{"formula": "Zr₃SnO₈", "sg": "No. 1", "xc": "DD-r2SCANH with spin-orbit coupling", "calculated electronic band gap [eV]": 6.0}